According to DFT-PBEsol, HfZrN2 (P-6m2) (on the lattice of HfTiN2) has a mean nearest-neighbour distance of 2.185 angstrom and a mean Zr-site bond distance (CN = 6) of 2.192 angstrom.
At the DFT-PBEsol level, HfZr2TaO8 (P-4m2) (-3% (100) biaxial strain, out-of-plane dimension fixed) shows a mean nearest-neighbour distance of 2.082 angstrom, a shortest Zr nearest-neighbour distance of 2.080 angstrom and a first-shell Zr bond distance (max.) of 2.254 angstrom.
At the rev-vdW-DF2 level, a sheet of GeSb2S4 (-1.2% uniaxial strain in its plane, at right angles to a shortest lattice vector) shows a mean nearest-neighbour distance of 2.644 angstrom, a thickness between the outermost atoms of 10.11 angstrom, a shortest S nearest-neighbour distance of 2.490 angstrom, a first-shell S bond distance (max.) of 2.885 angstrom and an in-plane transverse strain of 0.349 %.
According to DFT-r2SCAN, ScInGa2O6 (R3) (constrained to the ScAl2InO6 lattice) has a mean nearest-neighbour distance of 1.926 angstrom and a mean Ga-site bond distance (CN = 6) of 1.955 angstrom.
At the DFT-PBE level, TaIrO4 (Cmmm) (constrained to the TaNbO4 lattice) shows a mean nearest-neighbour distance of 2.040 angstrom and a mean Ir-site bond distance (CN = 6) of 2.082 angstrom.
At the DFT-PBEsol level, Ge3TiO8 (P2/m) (on the lattice of Ge3SiO8) shows a mean nearest-neighbour distance of 1.860 angstrom and a mean Ti-site bond distance (CN = 6) of 1.906 angstrom.
According to DFT (LDA), Fe7Pt (Im-3m) (constrained to the Fe7Co lattice) has a mean nearest-neighbour distance of 2.386 angstrom and a mean Pt-site bond distance (CN = 8) of 2.386 angstrom.
According to DFT-PBEsol, RbFe2O6 (Fd-3m) (constrained to the RbOs2O6 lattice) has a mean nearest-neighbour distance of 2.038 angstrom and a mean Fe-site bond distance (CN = 6) of 1.892 angstrom.
According to DFT-PBEsol, VWSe4 (Cmmm) (constrained to the NbWSe4 lattice) has a mean nearest-neighbour distance of 2.487 angstrom and a mean V-site bond distance (CN = 6) of 2.499 angstrom.
At the DFT-r2SCAN level, Si6GeC5 (P31m) (+3% [11-20] uniaxial strain, lateral dimensions fixed) shows a mean nearest-neighbour distance of 1.950 angstrom, a shortest Si nearest-neighbour distance of 1.887 angstrom and a first-shell Si bond distance (max.) of 2.031 angstrom.
At the DFT-r2SCAN level, IrPt2PdSi4 (Pm) (+2% (001) biaxial strain, out-of-plane dimension fixed) shows a mean nearest-neighbour distance of 2.424 angstrom, a shortest Pd nearest-neighbour distance of 2.430 angstrom and a first-shell Pd bond distance (max.) of 2.974 angstrom.
According to DFT-PBE, HfWN2 (P4/mmm) (constrained to the HfNbN2 lattice) has a mean nearest-neighbour distance of 2.238 angstrom and a mean W-site bond distance (CN = 6) of 2.239 angstrom.
According to DFT-PBEsol, MnS (R-3m) (+1.6% biaxial strain in the (0001) plane, other dimensions held) has a mean nearest-neighbour distance of 2.544 angstrom, a shortest Mn nearest-neighbour distance of 2.544 angstrom and a first-shell Mn bond distance (max.) of 2.544 angstrom.
According to DFT-PBEsol, a sheet of Cr3Se4 (-1% uniaxial strain along a shortest lattice vector) has a mean nearest-neighbour distance of 2.495 angstrom, a thickness between the outermost atoms of 9.068 angstrom, a shortest Se nearest-neighbour distance of 2.431 angstrom, a first-shell Se bond distance (max.) of 2.677 angstrom and an in-plane transverse strain of 0.249 %.
According to DFT-PBEsol, a sheet of Lu2CNIBr has a mean nearest-neighbour distance of 2.137 angstrom, a thickness between the outermost atoms of 6.453 angstrom, a unit-cell edge length a of 3.642 angstrom, a lattice parameter b of 7.081 angstrom and a d_avg (Lu site to first-shell neighbours) of 2.404 angstrom.
At the DFT-PBEsol level, B20 CoSi (P213) (on the lattice of CoGe) shows a mean nearest-neighbour distance of 2.349 angstrom and a mean Si-site bond distance (CN = 13) of 2.627 angstrom.